First-principles data

With r2SCAN, we obtain for an O atom (bonded to 1 In and 2 Ga; 2.37 Å from the defect) at an O vacancy holding one H (charge -1; as H on metal; the missing O was bonded to 2 In, 1 Ga and 1 Zn; nearest metals Zn at 1.7 Å, Ga at 1.7 Å, In at 2.0 Å, In at 2.3 Å and Zn at 3.2 Å) in amorphous InGaZnO4 (cooled at 3 K/ps) (remark: not checked against measurements; a learned potential made the glass; it may ionize in a larger cell; metals trap two of the electrons, and in HSE06 such forms are almost never as stable as charge +1; without the cell's charged background, about 0.2 eV higher per unit of positive charge; with the core hole its sign may differ) an initial-state O 1s binding-energy shift (relative to its element's mean in the defect-free film) of -0.27 eV and an initial-state O 1s binding-energy shift (relative to the same atom without the defect) of -0.10 eV.